DFT results

1. tetragonal FeGaPd₆ (P4/mmm): r2SCAN meta-GGA bare Drude plasma energy 4.60 eV, minimum unscreened plasma energy over polarizations 4.54 eV, Q_LSP (−ε′/ε″) at 633 nm 0.32, solar absorptance αs (opaque) 34 %, luminous transmittance T_lum for a 10 nm thin film 16 %, energy width ΔE of the hyperbolic window 0.00 eV
2. orthorhombic Al₄NiPdY₂ (Amm2): r2SCAN meta-GGA imaginary part of the interband dielectric function at 3 eV 11, imaginary part of the interband dielectric function at 5 eV 8.0
3. orthorhombic BaGe₂Ir (Cmcm): r2SCAN meta-GGA bare Drude plasma energy 3.98 eV, minimum unscreened plasma energy over polarizations 2.49 eV, position of the lowest plasmon resonance 12.59 eV, solar absorptance αs (opaque) 50 %, luminous transmittance T_lum for a 10 nm thin film 39 %, energy width ΔE of the hyperbolic window 0.00 eV
4. monoclinic Cl₂PuS₂ (C2/m): r²SCAN+rVV10 total magnetic moment per atom 0.00 Bohr magnetons per atom